DFT results

Crystal  Space group  Theory  Result
thorium monosilicide  Fm-3m  r2SCAN+rVV10  elastic shear modulus 45 GPa; Young's modulus 117 GPa
Ag4PtSe3  I4/m  r2SCAN+rVV10  volume 20 A^3/atom
V3Te2Se  R-3m  r2SCAN+rVV10  maximum local moment m_max 2.55 Bohr magnetons; saturation magnetization 0.00 T; magnetic energy difference ΔE = E_other − EFM (lowest-energy other order) -158 meV per magnetic atom
Cr2Bi3  P-3m1  r2SCAN+rVV10  maximum local moment m_max 3.08 Bohr magnetons; saturation magnetization 0.00 T; magnitude of the spin polarisation P at the Fermi energy 0.00 %